| compound | case | theory | remark | integrated IR absorption intensity per cell, summed over both in-plane polarisations [km/mol] |
|---|---|---|---|---|
| low-cristobalite SiO2(101) (single-silanol coverage: 4.9 nm⁻²) | band of the O-H stretch of OH bonded to Hf (one mode per cell) at the reacting site after the step Hf-O-H* + GaMe3 → Hf-O-GaMe2* + CH4 (earlier: HfCl4 binds at O-H and loses Cl as HCl, then H2O replaces the grafted group's Cl with OH, releasing HCl (three times)), A_cell = 1.6 nm² | PBEsol | not checked against measurements; the product may have lower forms; rough, from few k-points | 130 |